[DFT (LDA)] Si5C7 (Amm2), at 1.5 GPa: average volume per atom = 11.8 Å³ per atom
[DFT-PBEsol] MnMoP2 (P-6m2), at 3 GPa: lattice constant a = 3.182 angstrom, lattice parameter c = 11.75 angstrom, calculated density = 6.859 g/cm3, average nearest-neighbor distance = 2.316 angstrom